Calculated properties

compound & theory & remark & 0 K thermochemical limit for the reaction [eV] \\
\hline
Ir(CO)⁺ + Cl + 2e⁻ channel in electron ionization of gaseous IrCl(CO) & CCSD(T)//ωB97X-D3(BJ) & not checked against measurements & 11.97 \\